Simulation summary

According to PBEsol, ZnS (space group No. 194) has an E − E(P63mc, form 1) of 293.3 meV atom⁻¹.